Formula  Space group  Case  Method  Remark  Result
a-TiO$_{2}$ with 4.1 OH groups per nm² after chemisorption of Ru(PhEt)(Et-chd) at a surface O-H site to form O-Ru(PhEt)(Et-chd·H)*  -  H2 adsorbed, lateral cell area 1.46 nm², under 10 Pa of gas  transition-state theory on HSE06-D3(BJ)//r2SCAN+rVV10  not checked against measurements; one patch of a glass that a learned potential made; the precursor's own reaction is doubtful  log10 of the equilibrium fractional coverage by the intact molecule at 250 °C, ignoring reactions -7.1
zinc-blende ZnS(110) slab bearing two intact H$_{2}$S, one SH and one H for every three surface Zn atoms  -  band of the bend of SH bonded to three Zn (mixed with the rock of SH2 bonded to Zn; bend of SH bonded to Zn; 5 modes per cell), 1.2 nm² supercell  r2SCAN+rVV10  -  intensity-weighted mean harmonic frequency 576 cm^-1; harmonic wavenumber with deuterium substituted for hydrogen 417 cm^-1
amorphous In-Ga-Zn oxide (In:Ga:Zn = 5:1:3)  -  O atom (bonded to 3 In and 1 Zn at 2.00 to 2.31 Å), defect-free, quenched sample 2  r2SCAN meta-GGA  such values missed their lab check; a learned potential made the glass  C_Q(¹⁷O) -2.10 MHz; asymmetry parameter of the nuclear quadrupole interaction 0.42
C2H6 adsorbed on Al/Sc-terminated Al3Sc(111)  -  -  RPBE//rev-vdW-DF2  the same calculation in rev-vdW-DF2 missed its lab check  binding energy to the surface (negative if bound) 0.12 eV; ΔE$_{form}$ (ref. CH$_{4}$(g) and H$_{2}$(g)) 0.94 eV
4H-CSi  -  lanthanum replacing carbon (LaC), at the 2b Wyckoff position with 4 Si nearest neighbours, average distance 1.88 Å  DD-RSH-CAM  -  La–Si nearest-neighbour bond length for charge +1 2.60 Å; displacement of La from the lattice site in charge state +1 0.69 Å; La–Si nearest-neighbour bond length for charge 0 2.62 Å; displacement of La from the lattice site in charge state 0 0.69 Å; La–Si nearest-neighbour bond length for charge -1 2.63 Å; displacement of La from the lattice site in charge state -1 0.68 Å
O$_{3}$ on clean Ti(0001)  -  coverage 0.84 per nm², reacted: split into 3 × O (on Ti), 2 O-O bonds opened  rev-vdW-DF2  the same calculation in r2SCAN+rVV10 missed its lab check; the program warned about an electronic state  reaction energy for chemisorption from the gas, with reaction at the surface (negative = exothermic) -19.14 eV
gas-phase DEA reaction SiCl$_{2}$(OH)$_{2}$ + e⁻ → SiCl(OH)$_{2}$ + Cl⁻  -  -  B2GP-PLYP-D3(BJ)//ωB97X-D3(BJ)  not checked against measurements  thermochemical threshold E$_{th}$(0 K) 1.34 eV
quartz (O$_{2}$Si)  P3$_{2}$21  arsenic–phosphorus defect pair (AsSi–PSi), charge +1, spin 1/2, about C1 symmetry, nucleus: As with 4 O at 1.72 to 2.01 Å, part of the defect and with the most spin  r2SCAN on HSE06 geometries  this charge is never the stable one; the isotropic part lacks core polarization; in a test radical the isotropic part was over 25% off the all-electron value  Fermi contact hyperfine constant of ⁷⁵As 4399 MHz; b(⁷⁵As) (anisotropic hf term, A∥ = a + 2b) 88.6 MHz
A15 Mo$_{3}$Pt  -  structure optimized with r2SCAN  PBEsol + Boltzmann transport with a constant mean free path  not checked against measurements; the lattice has imaginary phonons at 295 K in one or more functionals  orbital contribution to the transverse MR ratio (3-axis avg., B·λ = 100 T·nm) 4.2 %; orbital contribution to the transverse MR ratio (3-axis avg., B·λ = 1000 T·nm) 73 %; longitudinal orbital MR ratio [ρ(B) − ρ(0)]/ρ(0) at Bℓ = 100 T nm, three-axis mean 1.5 %; longitudinal orbital MR ratio [ρ(B) − ρ(0)]/ρ(0) at Bℓ = 1000 T nm, three-axis mean 19 %
Ge DB with Ge_2O backbonding near the Al$_{2}$O$_{3}$/Ge(001) interface  -  0.3 Å into the Ge from interface 2, the lower (001) face of Ge against Al2O3, total charge +1, reaction: Ge-H → bare Ge + H in a nearby bond  r2SCAN meta-GGA  one path at one site in one model; a carrier stays in the bands, so the reacting atoms have another charge; not checked against measurements  energy of reaction (final minus initial state) 1.41 eV
amorphous In-Zn oxide (In:Zn = 1:2)  -  Zn atom (bonded to 4 O; 2.53 Å from the defect) at interstitial H (charge +1; as a hydroxyl; nearest metals Zn at 2.5 Å, Zn at 2.5 Å, In at 2.7 Å, In at 2.9 Å and Zn at 3.1 Å)  r2SCAN meta-GGA  not checked against measurements; a learned potential made the glass; includes a lasting rearrangement of the glass; without the cell's charged background, about 0.2 eV higher per unit of positive charge; with the core hole its sign may differ  ΔE$_{B}$(Zn 1s, initial state) with respect to the pristine-film Zn average 0.34 eV; defect-induced initial-state shift in the Zn 1s binding energy of the same atom 0.41 eV
e + LuF → Lu+ + F- + e (ion-pair production, gas phase)  -  -  ωB97M-V//ωB97X-D3(BJ)  not checked against measurements  thermochemical threshold E$_{th}$(0 K) 9.27 eV
pristine Cu(111)  -  tetrakis(ethylmethylamido)hafnium adsorbed on a full inhibitor layer of pyridine (bound by pyridine → C5H4N* + ½ H2; 4.7 per nm²), 1.48 nm² surface unit cell  rev-vdW-DF2//r2SCAN+rVV10  not checked against measurements  ΔE$_{ads}$ for the molecularly adsorbed state (negative = stable) -0.64 eV
gas-phase dissociation Zr(NEtMe) → Zr + NEtMe  -  -  B2GP-PLYP-D3(BJ)//ωB97X-D3(BJ)  not checked against measurements; a ground state's spin is unsure; an atom's spin-orbit lowering may be too small  0 K bond dissociation energy 3.51 eV
gas-phase dissociation SeEt2 → SeEt + C2H5  -  -  ωB97M-V//ωB97X-D3(BJ)  not checked against measurements  0 K bond dissociation energy 2.55 eV
polar orthorhombic (Pca21) HfO2 with Al on 6.25% of the cation sites, compensating vacancies on 1.56% of the O sites and uncompensated vacancies on 1.56% of the O sites  -  stress-free, one quasi-random Hf30Al2O62 cell, single domain, axis 1 the long one and 3 along the polarization as counted from fluorite  r2SCAN meta-GGA  not checked against measurements  C$_{11}$ 327 GPa; C$_{22}$ 391 GPa; C$_{33}$ 394 GPa; C$_{23}$ 129 GPa; C$_{13}$ 92 GPa; C$_{12}$ 126 GPa
Mo(acac)3* decomposition to Mo(acac)2* and acac* over Mo(110)  -  acac: acetylacetonate  r2SCAN+rVV10//rev-vdW-DF2  the same calculation in rev-vdW-DF2 missed its lab check; the barrier may be too low, as DFT didn't follow the whole path; an earlier saddle may be higher  activation energy from the adsorbed reactant 1.27 eV; transition-state energy referenced to the vapor-phase reactant -6.01 eV
bare Pt(111)  -  one impact of a neutral 6.8 eV Xe atom, incident at 45° from the normal, on a line that passes 1.71 Å from Pt at the top and 0.47 Å from Pt at the top, slab at 0 K, depths below the host's highest atom, negative above it  r2SCAN molecular dynamics  one trajectory, not a mean  potential energy change at 112.7 fs 2.17 eV; potential energy change at 134.2 fs 1.82 eV; potential energy change at 188.1 fs 1.48 eV; potential energy change at 238.8 fs 1.43 eV; potential energy change at 289 fs 1.21 eV; potential energy change at 339.5 fs 0.88 eV
the gas-phase ion-pair formation e⁻ + In(NMe2)3 → In(NMe2)2⁺ + NMe2⁻ + e⁻  -  -  B2GP-PLYP-D3(BJ)//ωB97X-D3(BJ)  not checked against measurements; a ground state's spin is unsure  thermochemical threshold E$_{th}$(0 K) 8.20 eV
single Ru impurity in hydrogenated a-SiC with 42% H  -  in charge state 0, mean value across supercells  r2SCAN+rVV10 on r2SCAN geometries  not checked against measurements; the glass is a bond-switching model  E$_{m}$ (10 Å, from lowest-energy site) 3.85 eV
AlC$_{2}$Ti$_{3}$ MAX phase  -  single-crystalline, (0001) top surface, in-plane current with I ⟂ [11-20], specularity parameter p = 0 at all surfaces  r2SCAN + a Boltzmann size-effect model  not checked against measurements; its bulk resistivity comes from a calculation that missed its lab check  thin-film resistivity at 295 K and 5 nm thickness 17.5 μΩ-cm; thin-film resistivity at 295 K and 10 nm thickness 14.8 μΩ-cm; thin-film resistivity at 295 K and 20 nm thickness 13.4 μΩ-cm
o-HfO$_{2}$  Pca2$_{1}$  titanium in an interstitial position ($\mathrm{Ti_{i}}$), ground-state configuration along the migration path  DFT (PBEsol)  depends on the cell's size; the supercell may bias an open shell's anisotropy; not checked against measurements  lowest eigenvalue of the elastic dipole tensor in charge state +2, with the Fermi level at the VBM (positive for lattice expansion) 17.5 eV; intermediate principal double-force moment of the defect (elastic dipole, positive = expansive), charge +2, Fermi level at the top of the valence band 19.1 eV; maximum eigenvalue of the elastic dipole tensor P$_{ij}$ for q = +2 and E$_{F}$ = E$_{VBM}$ (positive = expansive) 28.7 eV
gas-phase electron-impact dissociative ionization e + HfOI → HfI⁺ + O + 2e  -  -  B2GP-PLYP-D3(BJ)//ωB97X-D3(BJ)  not checked against measurements  thermochemical threshold E$_{th}$(0 K) 14.58 eV
a-Si$_{3}$N$_{4}$ slab terminated by NH$_{2}$ (4.3 nm⁻²) and NH (4.3 nm⁻²)  -  reaction [C6H4N3]* + Ru(EtCp)2 → EtCp* + [C6H4N3]Ru(EtCp) (Ru(EtCp)2 = bis(ethylcyclopentadienyl)ruthenium) at a full inhibitor layer of benzotriazole (bound by benzotriazole + NH2* → C6H4N3* + NH3; 3.4 per nm²), lateral cell area 1.16 nm², under 10 Pa of gas  transition-state theory on optB88-vdW//r2SCAN+rVV10  not checked against measurements; from a constrained structure, not a true saddle; its edge-sharing tetrahedra may be unusually reactive; one patch of a glass that a learned potential made; the final products' energy is unknown; the slab has a lower form; with estimated vibrations  log10 of the net rate per site in s⁻¹ at 150 °C, ignoring competing reactions -90.1; log10 of the net rate per site in s⁻¹ at 250 °C, ignoring competing reactions -73.2; log10 of the net rate per site in s⁻¹ at 350 °C, ignoring competing reactions -61.7
amorphous Ga-Zn oxide (Ga:Zn = 2:1)  -  O vacancy (charge +1; the missing O was bonded to 3 Ga; nearest metals Ga at 1.9 Å, Ga at 2.1 Å, Ga at 2.4 Å, Ga at 2.8 Å and Zn at 3.1 Å)  r2SCAN meta-GGA  not checked against measurements; a learned potential made the glass; this form is never the stable one in HSE06  rms EPR linewidth ΔB$_{rms}$ (whole pattern, In, Ga and H hyperfine structure) 71.8 mT; square root of the second central moment of the full EPR spectrum due to In, Ga and H hyperfine interactions without the nucleus contributing most 6.4 mT; spin participation ratio (as a fraction of a cell of about 170 atoms) 0.042
zinc-blende AsGa  -  arsenic self-interstitial ($\mathrm{As_{i}}$), charge 0, spin 1/2, about Cs symmetry, nucleus: Ga with 4 As at 2.44 to 2.46 Å, 5.6 Å from the atom with the most spin, mean of 2 alike  DD-PBE0 on HSE06 geometries  the isotropic part lacks core polarization  gallium-69 contact hyperfine constant 33.9 MHz; dipolar hyperfine coupling T(⁶⁹Ga) (A∥ = A$_{iso}$ + 2T) 3.99 MHz
dissociation of adsorbed TaF$_{4}$ into TaF$_{3}$* and F* on Si-terminated TaSi$_{2}$(10-12)  -  -  optB88-vdW//rev-vdW-DF2  the same calculation in rev-vdW-DF2 missed its lab check; the barrier may be far too high, as the path may not begin at the reactant's lowest pose  activation energy from the adsorbed reactant 0.73 eV
cation-terminated In$_{0.5}$Ga$_{0.5}$As(001)/Al$_{2}$O$_{3}$ heterostructure  -  Al atom (bonded to 4 O at 1.79 to 1.84 Å; 2.2 Å from the defect's centre; 4.6 Å into the amorphous Al2O3 from the interface) at an O vacancy (charge +2; 4.5 Å into the amorphous Al2O3 from the interface) in a stack  HSE06 ΔSCF  atoms' shifts narrowly missed their lab check; one small model of the interface; the alloy is an ordered stand-in; the frozen core made Al's shifts 12% off in test molecules  Al 2p core-level shift relative to the same atom in the defect-free structure 1.23 eV
an intermediate of the gas-phase ligand exchange InF3 + Al(CH3)2Cl → InClF2 + Al(CH3)2F  -  singlet, with both the old and the new bonds  r2SCAN-D4//ωB97X-D3(BJ)  not checked against measurements  298 K enthalpy referenced to the isolated reactants -210.9 kJ/mol
LaF$_{3}$ bulk phase  P-3c1  etch reaction LaF3(s) + CH3SH(g) → LaF2(SCH3)(g) + HF(g)  RPBE//r2SCAN+rVV10  only r2SCAN+rVV10 has a lab check's verdict  ΔE$_{overall}$ per atom removed 3.40 eV
amorphous InGaZnO4 of low density (4.75 g/cm³)  -  Ga atom (bonded to 4 O at 1.83 to 1.90 Å) (the higher in coupling of 2 such), defect-free, quenched sample 3  HSE06 on r2SCAN geometries  such values missed their lab check; a learned potential made the glass; the sign means little, as η is near 1  ⁷¹Ga quadrupole coupling constant (C_Q) -18.3 MHz
diamond cubic Si  Fd-3m  Au on Si's site next to B on Si's site, charge 0, spin 1, about C1 symmetry, nucleus: Au with 1 B at 2.27 Å and 3 Si at 2.47 to 2.49 Å, part of the defect, 2.27 Å from the atom with the most spin  PBEsol on HSE06 geometries  transition-metal guests' couplings missed their lab check; the ground state is unsure; the orbital term is left out, and may be large  isotropic part of the ¹⁹⁷Au hyperfine tensor 17.9 MHz; gold-197 anisotropic hf parameter b (A∥ = a + 2b) -6.78 MHz